Calculated properties

Crystal  Space group  Method  Result
hexagonal LaYGa6  P-6m2, #187  r2SCAN meta-GGA  compression modulus 73 GPa
rhombohedral Tl3Y3UTe8  R-3m, #166  r2SCAN+rVV10  EFG tensor eigenvalue Vzz for Tl -3.37 ×10²¹ V/m²; thallium electric field gradient (EFG) asymmetry parameter 0.28; EFG tensor eigenvalue Vzz for Y -0.66 ×10²¹ V/m²; yttrium electric field gradient (EFG) asymmetry parameter 0.85
rhombohedral Na4Sc3InS8  R-3m, #166  r2SCAN shifted to the HSE06 gap  calculated optical absorption onset relative to Eg 0.13 eV; threshold energy for direct absorption of 10 per micrometer 3.41 eV; 589 nm absorption coefficient due to k-conserving transitions 0.00 per μm; ideal solar cell efficiency for a 0.5 μm thick absorber with direct absorption only 12.6 %
orthorhombic Ca6Ni2Bi  Immm, #71  r2SCAN meta-GGA  average net Bader charge per Ca atom 1.18 e; average net Bader charge per Ni atom -1.91 e; average net Bader charge per Bi atom -2.21 e
monoclinic NaSr2NpTe4  P2/m, #10  r2SCAN+rVV10  net spin moment 0.00 Bohr magnetons per atom
trigonal LiGeSbTe3  P3m1, #156  r2SCAN+rVV10  splitting of the top two valence bands 0.20 eV
monoclinic Ba2Sn2Sb2P  C2/m, #12  r2SCAN+rVV10  calculated energy gap including spin-orbit interaction 0.00 eV
rhombohedral GeNb3(PO4)6  R3, #146  r2SCAN meta-GGA  linear pressure coefficient of Eg 45.7 meV/GPa; calculated slope of Eg versus the natural logarithm of volume -2.79 eV; calculated derivative of the smallest direct gap with respect to ln V -2.82 eV; incompressibility K 61.1 GPa